Calculated properties

rev-vdW-DF2 predicts that O2 on bare WC(0001) (W termination) (coverage 1.14 per nm², reacted: split into 2 × O (on W), 1 O-O bond opened) (remark: the same calculation in r2SCAN+rVV10 missed its lab check; other products may be lower) has a reactive adsorption energy from the gas (negative if exothermic) of -9.61 eV.

RPBE//rev-vdW-DF2 predicts that BH3* → BH2* + H*, Ir(111), 2.5 Me-amd nm⁻² precoverage (1.61 nm² cell, Me-amd: N,N'-dimethylacetamidinate) (remark: no saddle was found on the path; further bonds break past the saddle; the top lies below the separated reactants or products) has an E_a along the proposed path (from the adsorbed reactant) of 0.01 eV and a maximum energy along the proposed path relative to the separately adsorbed products of -0.34 eV.

LAK ΔSCF on r2SCAN geometries gives an In atom (neighbours O at 2.05, 2.07, 2.14, 2.24, 2.33 and 2.60 Å; nearest metal Zn at 2.98 Å) in amorphous indium gallium zinc oxide with an atomic ratio of In:Ga:Zn = 1:3:6 (undefected host, quenched structure no. 5) (remark: not checked against measurements; a learned potential made the glass) an In 3d chemical shift in binding energy, referenced to the average of all In sites in the defect-free film of 0.43 eV.

r2SCAN on PBEsol geometries predicts that Fe on Ta's site at the 1/2⟨111⟩ screw dislocation in Ta (Im-3m) (Burgers vector 1/2⟨111⟩, line along ⟨111⟩, one defect per 8.5 Å of line) (remark: this method missed its lab check; only the best place tried, as it's hardly bound or is repelled) has a segregation energy to the dislocation, sign chosen so that positive means attraction of 0.08 eV.

RPBE gives fcc Cu symmetric tilt Σ5 (210)/[001] GB with Re solute (one solute per 0.86 nm² of boundary area) (remark: only its sign in r2SCAN was checked against measurements) a Rice-Wang change in work of separation per solute atom, solute at its most stable site on either fracture surface (negative if embrittling) of -0.30 eV.

r2SCAN with HSE06 band edges gives W on Si's site in HfSiO4 (I41/amd) (remark: spin-orbit coupling matters here, and is left out; less sure for a partly filled d or f shell; an unsure finite-size correction; the host's gap may be too narrow) a (3−/4−) level relative to the valence band maximum of 6.17 eV and a (3−/4−) level's depth below the conduction band minimum of 1.08 eV.

LDA on r2SCAN+rVV10 geometries predicts that a T-phase (P42/nmc) Hf0.5Zr0.5O2 (101) film with 5 layers of metal ions and vacuum on both sides (indexed with a = 3.6 Å, b = 3.6 Å, c = 5.2 Å, Hf and Zr on alternating planes, each surface with 1 × (2 Cl in place of one O) per 45 Å²) (remark: not checked against measurements; the bare film is only metastable) has an E(products) − E(reactants) per O replaced by 2 Cl when the clean slab reacts with HCl and liberates H2O of -2.273 eV.

rev-vdW-DF2//r2SCAN+rVV10 gives CoCp(CO)2 adsorbed on aminated monoclinic HfO2(001), with 3.8 bridging NH2 and 3.8 bridging OH per nm² (coverage 0.95 per nm², intact) (remark: not checked against measurements; the surface is metastable, as it has a lower form; at best metastable, as a reacted form is lower in r2SCAN+rVV10) an adsorption energy (negative if bound) of -0.56 eV.